{"formula": "reaction RuCp2* + O* → Ru(Cp)* + cyclo[CH(O)CHCHCHCH]* on Ru(10-15)", "xc": "RPBE//rev-vdW-DF2", "remark": "this method puts whole depositions too far uphill", "reaction energy with each species adsorbed separately [eV]": -0.73}
{"formula": "Mo(110) with 3.6 O per nm² on its terrace", "case": "etch step *MoO + *O → MoO2(g) (the Mo is an adatom, and takes O from the terrace), 1.12 nm² cell", "xc": "r2SCAN+rVV10", "remark": "not checked against measurements", "reaction energy to the adsorbed products, before desorption [eV]": -0.16}